Simulation summary

When C4H4CaO6 (anhydrous calcium tartrate) (space group #15) is calculated with r2SCAN+rVV10, the number of electrons in occupied 1s states per H atom is 0.5, the occupied H 1s band center relative to the valence band maximum is -5.93 eV, the number of electrons in occupied 2p states per C atom is 2.2, the occupied C 2p band center relative to the valence band maximum is -5.77 eV, the number of electrons in occupied 2p states per O atom is 4.8 and the occupied O 2p band center relative to the valence band maximum is -3.27 eV.
When CaInGaSn (space group Pmmm) is calculated with DFT-r2SCAN, the number of electrons in occupied 5s states per In atom is 1.3, the centroid of the occupied In 5s PDOS (EF = 0) is -5.11 eV, the number of electrons in occupied 5p states per In atom is 2.0, the centroid of the occupied In 5p PDOS (EF = 0) is -3.24 eV, the number of electrons in occupied 4s states per Ga atom is 1.5 and the centroid of the occupied Ga 4s PDOS (EF = 0) is -5.30 eV.
When CsXeF7 (cesium heptafluoroxenate(VI)) (space group #198) is calculated with DFT-r2SCAN, the number of electrons in occupied 5p states per Cs atom is 6.0, the occupied Cs 5p band center relative to the valence band maximum is -4.42 eV, the number of electrons in occupied 5p states per Xe atom is 2.2, the occupied Xe 5p band center relative to the valence band maximum is -7.20 eV, the number of electrons in occupied 2p states per F atom is 5.5 and the occupied F 2p band center relative to the valence band maximum is -2.44 eV.
When FeO (iron monoxide) (space group #15) is calculated with r2SCAN+U, the number of electrons in occupied 3d states per Fe atom is 6.2, the occupied Fe 3d band center relative to the valence band maximum is -3.48 eV, the number of electrons in occupied 2p states per O atom is 5.3 and the occupied O 2p band center relative to the valence band maximum is -4.24 eV.
When Tl2Ca(CO3)2 (space group #166) is calculated with r2SCAN+rVV10, the number of electrons in occupied 6s states per Tl atom is 1.8, the occupied Tl 6s band center relative to the valence band maximum is -2.79 eV, the number of electrons in occupied 6p states per Tl atom is 0.6, the occupied Tl 6p band center relative to the valence band maximum is -3.38 eV, the number of electrons in occupied 2p states per C atom is 1.4 and the occupied C 2p band center relative to the valence band maximum is -6.00 eV.
When Ti2Fe3Al (space group #194) is calculated with DFT-r2SCAN, the number of electrons in occupied 3d states per Ti atom is 2.9, the centroid of the occupied Ti 3d PDOS (EF = 0) is -1.71 eV, the number of electrons in occupied 3d states per Fe atom is 6.8, the centroid of the occupied Fe 3d PDOS (EF = 0) is -2.35 eV, the number of electrons in occupied 3p states per Al atom is 2.7 and the centroid of the occupied Al 3p PDOS (EF = 0) is -3.07 eV.
We ran DFT-r2SCAN on Ni2RhCu (space group #8) and found that its number of electrons in occupied 3d states per Ni atom is 8.8, its centroid of the occupied Ni 3d PDOS (EF = 0) is -2.06 eV, its number of electrons in occupied 4d states per Rh atom is 8.4, its centroid of the occupied Rh 4d PDOS (EF = 0) is -3.01 eV, its number of electrons in occupied 3d states per Cu atom is 9.7 and its centroid of the occupied Cu 3d PDOS (EF = 0) is -2.87 eV.
When AsP3 (space group #6) is calculated with r2SCAN+rVV10, the number of electrons in occupied 4s states per As atom is 1.7, the occupied As 4s band center relative to the valence band maximum is -10.71 eV, the number of electrons in occupied 4p states per As atom is 3.1, the occupied As 4p band center relative to the valence band maximum is -4.09 eV, the number of electrons in occupied 3p states per P atom is 3.3 and the occupied P 3p band center relative to the valence band maximum is -4.19 eV.